formula	symmetry	theory	remark	formation energy per atom [eV per atom]
trigonal Sb₃GaN₄	P3m1, No. 156	MACE-MPA-0 (machine-learned potential)	doubtful: it relaxed to a cell whose proportions differ from the given one's by over 8%	0.37
tetragonal Sr₂Rh₄NiP₃	P4̄m2, No. 115	MACE-MPA-0 (machine-learned potential)	-	-0.76
rhombohedral Ga₇Bi₃As₂Sb₂	R3m, No. 160	GGA-PBEsol	-	-0.06
tetragonal Nb₂Ti₂BiSb	I4mm, No. 107	LDA	-	-0.10
rhombohedral YCo₂NiGa₄	R3̄m, No. 166	HSE	-	-0.27
rhombohedral KBa₂O₆Br	R3̄, No. 148	GGA-PBEsol	-	-1.51
rhombohedral FrK₂Au₃Sb₂	R3̄m, No. 166	GGA-PBEsol	-	-0.42
hexagonal Ba₃Mg₃In₂Ga	P6̄2m, No. 189	r2SCAN+SOC	-	-0.32